With r²SCAN+rVV10, we obtain for the reaction O-Al(acac)2* + H2O + H2O → O-Al(OH)(acac)* + Hacac + H2O (co-reactant's ligand exchange; following O-H* + Al(acac)3 → O-Al(acac)2* + Hacac; the grafted Al is bonded to one O of the surface) on α-cristobalite SiO2(101) with a single-silanol surface concentration of 4.9 × 10¹⁴ cm⁻² (A_cell = 1.63 nm²) a post-reaction bond distance R(Al-O) of the newly formed bond of 1.74 Å.